We ran PBEsol on rescaled r2SCAN geometries on Mo (Im-3m) (remark: not checked against measurements) and found that its bulk ballistic conductance per area at 300 K (along [1-1-1]) is 1.29 ×10¹⁵ S/m². We ran r²SCAN on ZrN (Fm-3m) (remark: not checked against measurements) and found that its bulk ballistic conductance per area at 300 K (along [10-1]) is 1.13 ×10¹⁵ S/m². When TiSi2 (Fddd) (a < b < c) is calculated with RPBE on rescaled r2SCAN geometries (remark: not checked against measurements), the bulk ballistic conductance per area at 300 K (along [10-1]) is 0.576 ×10¹⁵ S/m². When RuSi (Pm-3m) is calculated with PBEsol on rescaled r2SCAN geometries (remark: not checked against measurements), the bulk ballistic conductance per area at 300 K (along [100]) is 0.455 ×10¹⁵ S/m². When CoSi2 (Fm-3m) is calculated with PBEsol on rescaled r2SCAN geometries (remark: not checked against measurements), the bulk ballistic conductance per area at 300 K (along [10-1]) is 0.804 ×10¹⁵ S/m². When Pt (Fm-3m) is calculated with PBEsol + non-self-consistent spin-orbit coupling (remark: not checked against measurements), the bulk ballistic conductance per area at 300 K (along [100]) is 1.76 ×10¹⁵ S/m². We ran RPBE on rescaled r2SCAN geometries on WSi2 (I4/mmm) (remark: not checked against measurements) and found that its bulk ballistic conductance per area at 300 K (along [1-10]) is 0.133 ×10¹⁵ S/m². When TiSi (Pnma) is calculated with r²SCAN (remark: not checked against measurements), the bulk ballistic conductance per area at 300 K (along [100]) is 0.239 ×10¹⁵ S/m². When WC (P-6m2) is calculated with PBEsol on rescaled r2SCAN geometries (remark: not checked against measurements), the bulk ballistic conductance per area at 300 K (along [2-1-10]) is 0.303 ×10¹⁵ S/m². When RhSi (P213) is calculated with RPBE on rescaled r2SCAN geometries (remark: not checked against measurements), the bulk ballistic conductance per area at 300 K (along [1-21]) is 0.105 ×10¹⁵ S/m². When CoSi (P2_13) is calculated with r²SCAN (remark: not checked against measurements), the bulk ballistic conductance per area at 300 K (along [100]) is 0.0657 ×10¹⁵ S/m². We ran PBEsol on rescaled r2SCAN geometries on TaSi2 (P6_222) (remark: not checked against measurements) and found that its bulk ballistic conductance per area at 300 K (along [2-1-10]) is 0.374 ×10¹⁵ S/m². When MoP (P-6m2) is calculated with PBEsol + non-self-consistent spin-orbit coupling on rescaled r2SCAN geometries (remark: not checked against measurements), the bulk ballistic conductance per area at 300 K (along [1-100]) is 0.619 ×10¹⁵ S/m². When Ir (Fm-3m) is calculated with RPBE on rescaled r2SCAN geometries (remark: not checked against measurements), the bulk ballistic conductance per area at 300 K (along [011]) is 1.99 ×10¹⁵ S/m². We ran PBEsol + non-self-consistent spin-orbit coupling on rescaled r2SCAN geometries on Ag (Fm-3m) (remark: not checked against measurements) and found that its bulk ballistic conductance per area at 300 K (along [1-10]) is 0.925 ×10¹⁵ S/m². When TaAs (I4_1md) is calculated with PBEsol on rescaled r2SCAN geometries (remark: not checked against measurements), the bulk ballistic conductance per area at 300 K (along [010]) is 0.0405 ×10¹⁵ S/m². We ran PBEsol on rescaled r2SCAN geometries on Ta (Im-3m) (remark: not checked against measurements) and found that its bulk ballistic conductance per area at 300 K (along [110]) is 1.79 ×10¹⁵ S/m².